cubic BaCl2 by PBE -> net spin moment 0.0 μB per atom
NaCu4TeSe3 (space group P-6m2) by r²SCAN -> enthalpy of formation -0.3 eV atom⁻¹
RbMn2SbS (space group I4mm) by r²SCAN+rVV10 -> calculated smallest direct band-gap energy Eg,dir 0.78 eV
CuMnGaSe3 (space group Cm) by r²SCAN -> density 5.15 g/cm³, signed distance to the hull of all other phases (positive above) 22 meV/atom, atomization energy per atom 3.60 eV atom⁻¹